Computed values

Within r2SCAN on r2SCAN+rVV10 geometries, an O atom (bonded to C, and to 2 Hf of the surface) of intact adsorbed CoCp(CO)2 on pristine monoclinic HfO2(001) (θ = 0.95 nm⁻²) (remark: the surface is metastable, as it has a lower form; a bond of the surface opens) is found to have a Bader charge of O (ground state) of -1.27 e.